Simulation summary

r2SCAN run on LiCu₂F₄ [No. 227] finished: ρ = 4.420 g cm⁻³, average nearest-neighbor distance ⟨dNN⟩ = 1.966 Å, a-axis lattice constant = 8.578 Å, mean bond length between the Cu site and its 6 nearest neighbours = 2.117 Å